[r²SCAN] cubic Bi1 Cs1 La2 O6 in F-43m: calculated band gap = 2.19 eV
[r²SCAN] triclinic Be1 H6 Mg1 Na2 in P-1: volumetric mass density = 1.23 g/cm3, cohesive energy E_c = 2.43 eV atom⁻¹
[GGA-PBE] monoclinic Al1 O3 Sb1 in C2/m: volume = 17.2 Å³ per atom
[an optimally tuned hybrid (PBE-based, with a spin-orbit correction)] trigonal K1 Na2 P2 Rb3 in P3m1: calculated E_g^dir − E_g (optimally tuned hybrid) = 0.00 eV
[GGA-PBE] orthorhombic Cl1 Cr1 S1 in Pmmn: formation energy = -0.94 eV atom⁻¹
[GGA-PBE] orthorhombic Ag1 Ga1 S1 Se1 in I212121: net magnetization = 0.00 Bohr magnetons per atom
[HSE] orthorhombic Ag1 Au1 Cs2 O2 in Fmmm: calculated band gap = 2.62 eV
[r2SCAN+rVV10] Li2MnI4 in Cmmm: volume = 29.7 Å³ per atom
[GGA-PBEsol] TiMnCoSn in R-3m: volumetric mass density = 8.66 g/cm3, DOS(E_F) = 0.25 per eV per atom
[r²SCAN] monoclinic Cu1 S3 Ta1 in Cm, no spin: volumetric mass density = 5.54 g/cm3, cohesive energy E_c = 5.04 eV atom⁻¹
[GGA-PBE] YIrGa2 in Cmcm: volume = 18.6 Å³ per atom
[GGA-PBE] RuPt3 in Pm-3m: calculated band gap = 0.00 eV
[r²SCAN] tetragonal H7 Mg1 V2 in I4/mmm: net magnetization = 0.00 Bohr magnetons per atom
[r2SCAN fit to orders, mean field] cubic Cr1 F6 K1 Ni1 in F-43m, transition: Curie: Curie temperature T_C in the mean-field approximation (energy-mapping method) = 173 K
[r2SCAN+rVV10] PbMg2Se3 in P-3m1: decomposition energy (negative if stable) = 39 meV atom⁻¹
[HSE] tetragonal O4 Pb1 Sn3 in P4/nmm: calculated min. direct gap = 2.37 eV